SiH$_{2}$I$_{2}$* → SiH$_{2}$I* + I* on NbSi$_{2}$(10$\bar{1}$2), Si-terminated, 7.8 CH$_{3}$ nm⁻² precoverage, slab cell with a surface area of 1.53 nm²; harmonic transition-state theory on RPBE//rev-vdW-DF2 (remark: the surface itself rearranges; an adsorbed state may be short-lived; the saddle has no imaginary mode on a rigid slab; the layer rearranges into a higher form than its reference, and a lower one may exist; may include a further rebuilding of the surface; an earlier saddle may be higher); log10 of the backward rate constant in s⁻¹ (300 °C, per site at unit coverages): -4.4